{"formula": "SrAg2Se2 (strontium silver selenide)", "sg": "I4/mmm, no. 139", "xc": "r²SCAN", "effective mass of electrons [m_e]": 0.15}
{"formula": "CsLiMo3O10 (cesium lithium molybdenum oxide)", "sg": "Pnma, no. 62", "xc": "r²SCAN", "effective mass of electrons [m_e]": 2.40}
{"formula": "Tl3Bi2ScTe6 (thallium bismuth scandium telluride)", "sg": "C2/m, no. 12", "xc": "r²SCAN+rVV10", "effective mass of electrons [m_e]": 0.33}
{"formula": "Ca3CoAl4O10 (calcium cobalt aluminum oxide)", "sg": "Pca2_1, no. 29", "xc": "r²SCAN+U", "effective mass of electrons [m_e]": 0.73}
{"formula": "Tl3Sm3HfS8", "sg": "R-3m", "xc": "r²SCAN+rVV10", "effective mass of electrons [m_e]": 0.60}
{"formula": "NaTlTiO3", "sg": "C2/c", "xc": "r²SCAN", "effective mass of electrons [m_e]": 0.66}
{"formula": "Ba2TbO3Cl", "sg": "P4/nmm", "xc": "r²SCAN", "effective mass of electrons [m_e]": 0.78}
{"formula": "SrNi2(AsO4)2", "sg": "R-3, no. 148", "xc": "r²SCAN+U", "effective mass of electrons [m_e]": 0.42}
{"formula": "Rb2Hg3Te2 (rubidium mercury telluride)", "sg": "C2/m, no. 12", "xc": "r²SCAN+rVV10", "effective mass of electrons [m_e]": 0.22}
{"formula": "C15H8F3NO2", "sg": "Cc, no. 9", "xc": "r²SCAN+rVV10", "effective mass of electrons [m_e]": 4.40}
{"formula": "CsMoO2F3", "sg": "Imma", "xc": "r²SCAN", "effective mass of electrons [m_e]": 4.10}
{"formula": "Sr2FeMoO6 (strontium iron molybdenum oxide)", "sg": "P2_1/c, no. 14", "xc": "r²SCAN+U", "effective mass of electrons [m_e]": 0.76}
{"formula": "K3Li2CuF8 (potassium lithium copper fluoride)", "sg": "P-3m1, no. 164", "xc": "r²SCAN", "effective mass of electrons [m_e]": 22.00}
{"formula": "Cs2Tb6N2Te7", "sg": "C2/m", "xc": "r²SCAN+rVV10", "effective mass of electrons [m_e]": 0.45}
{"formula": "CsTlGeOSe2", "sg": "C2/m, no. 12", "xc": "r²SCAN+rVV10", "effective mass of electrons [m_e]": 0.76}
{"formula": "K2TlGaO4 (potassium thallium gallium oxide)", "sg": "I-4, no. 82", "xc": "r²SCAN", "effective mass of electrons [m_e]": 0.46}
{"formula": "Eu(BH4)2", "sg": "Pbcn, no. 60", "xc": "r²SCAN", "effective mass of electrons [m_e]": 1.00}
{"formula": "Cs4H2BrF", "sg": "Imma", "xc": "r²SCAN+rVV10", "effective mass of electrons [m_e]": 0.86}
{"formula": "GaMo4Se8 (gallium molybdenum selenide)", "sg": "Imm2, no. 44", "xc": "r²SCAN", "effective mass of electrons [m_e]": 9.10}
{"formula": "CsScGeSe3", "sg": "P2_1/m, no. 11", "xc": "r²SCAN+rVV10", "effective mass of electrons [m_e]": 0.44}
{"formula": "RbAg3Te2 (rubidium silver telluride)", "sg": "C2/m, no. 12", "xc": "r²SCAN+rVV10", "effective mass of electrons [m_e]": 0.18}
{"formula": "Rb4SrPu3O12 (rubidium strontium plutonium oxide)", "sg": "Im-3m, no. 229", "xc": "r²SCAN", "effective mass of electrons [m_e]": 3.40}
{"formula": "Ca6TiO8 (calcium titanium oxide)", "sg": "Fm-3m, no. 225", "xc": "r²SCAN", "effective mass of electrons [m_e]": 2.50}
{"formula": "BaLaAlS4 (barium lanthanum aluminum sulfide)", "sg": "P2_1/m, no. 11", "xc": "r²SCAN+rVV10", "effective mass of electrons [m_e]": 0.72}
{"formula": "Rb2Tl2CdBr6", "sg": "C2/m", "xc": "r²SCAN+rVV10", "effective mass of electrons [m_e]": 0.70}
{"formula": "Tl2MoF5", "sg": "C2/c", "xc": "r²SCAN+U", "effective mass of electrons [m_e]": 0.60}
{"formula": "La2NiAlO6 (lanthanum nickel aluminum oxide)", "sg": "C2/m, no. 12", "xc": "r²SCAN+U", "effective mass of electrons [m_e]": 1.70}
{"formula": "K2ScNpSe4", "sg": "P2/m", "xc": "r²SCAN+rVV10", "effective mass of electrons [m_e]": 0.64}
{"formula": "Ba5Sb2OSe", "sg": "P4/mmm", "xc": "r²SCAN+rVV10", "effective mass of electrons [m_e]": 0.29}
{"formula": "Cm2(CN2)3", "sg": "C2/m, no. 12", "xc": "r²SCAN", "effective mass of electrons [m_e]": 1.10}
{"formula": "Sr2InRuO6 (strontium indium ruthenium oxide)", "sg": "P2_1/c, no. 14", "xc": "r²SCAN", "effective mass of electrons [m_e]": 3.60}
{"formula": "MgMnV2O6 (magnesium manganese vanadium oxide)", "sg": "C2/c, no. 15", "xc": "r²SCAN+U", "effective mass of electrons [m_e]": 7.90}